bare (100) face of TiN, reaction RuCpEt(CO)2 → Ru(C5H5)(CO)2* + Et* (RuCpEt(CO)2 = dicarbonyl(cyclopentadienyl)(ethyl)ruthenium) at a full inhibitor layer of aniline (bound by aniline → C6H6N* + ½ H2; 4.5 per nm²), less one molecule per cell,, 10 Pa gas pressure, 1.78 nm² cell
functional: transition-state theory on optB88-vdW//r2SCAN+rVV10
remark: not checked against measurements; with estimated vibrations
Arrhenius activation energy for reaction from the adsorbed state (250 °C): 1.44 eV
log10 of the surface reaction rate constant relative to the adsorbed state, k in s⁻¹, T = 250 °C: 1.0
log10(k_−1/s⁻¹) for the reverse step at 250 °C: 10.8
log10(r$_{fwd}$ / s⁻¹) per site at 250 °C, reverse reaction neglected: -3.9

clean W(110), reaction C6H5S* + H2 → PhSH + H* at a full inhibitor layer of benzenethiol (bound by PhSH → C6H5S* + ½ H2; 2.0 per nm²), 10 Pa gas pressure, 1.48 nm² cell
functional: transition-state theory on rev-vdW-DF2//r2SCAN+rVV10
remark: r2SCAN+rVV10 missed its lab check on layers' densities and losses
Arrhenius activation energy for desorption of the gaseous product at 250 °C: 2.48 eV
log10 k in s⁻¹ for the product desorption step at 250 °C: -5.1

clean Cu(111), reaction [CH3S]* + Ru(tmm)(CO)3 → [CH3S]Ru(tmm)(CO)2* + CO (Ru(tmm)(CO)3 = tricarbonyl(trimethylenemethane)ruthenium) at a full inhibitor layer of methanethiol (bound by MeSH → CH3S* + ½ H2; 6.1 per nm²), 10 Pa gas pressure, 1.48 nm² cell
functional: transition-state theory on rev-vdW-DF2//r2SCAN+rVV10
remark: not checked against measurements; an unconfirmed saddle; with estimated vibrations
log10 of the surface reaction rate constant relative to the adsorbed state, k in s⁻¹, T = 250 °C: -6.7
log10 of the reactive sticking probability at 250 °C: -20.8

clean Ru(0001), reaction Ru(tmm)(CO)3 → C7H5O3Ru* + H* (by C-H scission; Ru(tmm)(CO)3 = tricarbonyl(trimethylenemethane)ruthenium) at a full inhibitor layer of (tert-butyl)(dimethylamino)dimethylsilane (bound by SiMe2(tBu)(NMe2) → SiC8H20N* + ½ H2; 1.9 per nm²), cell footprint 1.57 nm²
functional: r2SCAN+rVV10
remark: an unconfirmed saddle; the inhibitors move aside, over an unknown barrier
Bader charge of the reacting C atom at the transition state: -0.37 e
Bader charge of the reacting H atom at the transition state: -0.04 e

amorphous HfO2 with 6.7 OH per nm², GaCl3 adsorbed, 1.19 nm² cell, gas at 10 Pa
functional: transition-state theory on ωB97M-V//r2SCAN+rVV10
remark: not checked against measurements; includes a surface proton's move; one patch of a glass that a learned potential made
log10 of the equilibrium fractional coverage by the intact molecule at 250 °C, ignoring reactions: 0.0

a-SiO$_2$ slab with 4.1 surface OH per nm², reaction O-[C3H9Si]* + AlH3(NMe3) → O-AlH2(NMe3)* + [C3H9Si]H (AlH3(NMe3) = trihydrido(trimethylamine)aluminium) at a full inhibitor layer of (dimethylamino)trimethylsilane (bound by SiMe3(NMe2) + H* → SiC3H9* + C2H7N; 2.8 per nm²), 10 Pa gas pressure, 1.45 nm² cell
functional: transition-state theory on optB88-vdW//r2SCAN+rVV10
remark: not checked against measurements; one patch of a glass that a learned potential made; the slab has a lower form; with estimated vibrations
log10 of the surface reaction rate constant relative to the adsorbed state, k in s⁻¹, T = 250 °C: 0.9

clean Mo(110), reaction MoF6 → MoF4* + F* + F* at a full inhibitor layer of butylphosphonic acid (bound by BuPO3H2 → PC4H10O3* + ½ H2; 5.9 per nm²), 10 Pa gas pressure, 1.54 nm² cell
functional: transition-state theory on r2SCAN+rVV10
remark: not checked against measurements; a higher saddle may lie on the way; an inhibitor lifts off the surface, over an unknown barrier; each molecule is taken to wait as the bound ion; from a constrained structure, not a true saddle; includes a rearrangement of the surface; the adsorbed precursor is ionized, so this holds only at about one per cell; the inhibitors move aside, over an unknown barrier; the top may be a constrained point on the way into the layer; with estimated vibrations
Arrhenius activation energy for reaction from the adsorbed state (400 °C): 2.51 eV
log10 of the forward prefactor in s⁻¹ at 400 °C, with the adsorbed state as the initial state: 12.3
log10 of the surface reaction rate constant relative to the adsorbed state, k in s⁻¹, T = 400 °C: -6.4
log10(r$_{fwd}$ / s⁻¹) per site at 400 °C, reverse reaction neglected: -7.4